DFT results

Within DFT (r2SCAN), a Ga atom (bonded to 4 O; 3.60 Å from the defect) at interstitial H (charge +1; as a hydroxyl; nearest metals Ga at 2.4 Å, Zn at 2.7 Å, Zn at 2.9 Å, Zn at 2.9 Å and Ga at 3.1 Å) in low-density amorphous InGaZnO<sub>4</sub> (5.24 g/cm³) (remark: not checked against measurements; a learned potential made the glass; without the cell's charged background, about 0.2 eV higher per unit of positive charge; with the core hole its sign may differ) is found to have an initial-state Ga 1s binding-energy shift (relative to its element's mean in the defect-free film) of -0.22 eV and an initial-state Ga 1s binding-energy shift (relative to the same atom without the defect) of 0.03 eV.